First-principles data

ωB97M-V//ωB97X-D3(BJ) predicts that gaseous AuCl(NH3) (name: amminechlorogold) has a change in the cation's energy on relaxing from the neutral's geometry of -0.02 eV and a change in the anion's energy on relaxing from the neutral's geometry (the anion is in loosely held pieces) of -0.04 eV.
ωB97M-V//ωB97X-D3(BJ) gives gaseous SiCl2(NH3) (name: amminedichlorosilicon) a change in the cation's energy on relaxing from the neutral's geometry of -0.78 eV.
ωB97M-V//ωB97X-D3(BJ) gives gaseous W(C2H4)(CO)4 (name: tetracarbonyl(ethylene)tungsten) a change in the cation's energy on relaxing from the neutral's geometry of -0.23 eV and a change in the anion's energy on relaxing from the neutral's geometry of -0.53 eV.
ωB97M-V//ωB97X-D3(BJ) predicts that gaseous GaMe2(hfac) (name: (hexafluoroacetylacetonato)dimethylgallium) has a change in the cation's energy on relaxing from the neutral's geometry of -0.55 eV and a change in the anion's energy on relaxing from the neutral's geometry of -0.50 eV.